With DFT-r2SCAN, we obtain for W<sub>i</sub> diffusion in Si<sub>2</sub>N<sub>2</sub>O (Cmc2<sub>1</sub>, #36) (path: the lowest for long-range travel along one line, charge +2) (remark: a change of spin could lower the barrier; not checked against measurements) a migration barrier of 0.97 eV and a migration volume (positive if pressure raises the barrier) of 4.1 Å³. Calculations on Ti on the Zn site in zinc-blende ZnSe (spin state with total moment 0 μB for defect charge +2 and 1 μB for defect charge +1) with HISS (remark: such values missed their lab check) yield a relaxation energy (charge +2, from the geometry of charge +1) of 0.46 eV, a Huang Rhys factor (charge +2, from the geometry of charge +1) of 19, an effective phonon energy (charge +2, along the +2/+1 configuration coordinate) of 23 meV, a relaxation energy (charge +1, from the geometry of charge +2) of 0.49 eV, a Huang Rhys factor (charge +1, from the geometry of charge +2) of 20 and an effective phonon energy (charge +1, along the +2/+1 configuration coordinate) of 23 meV.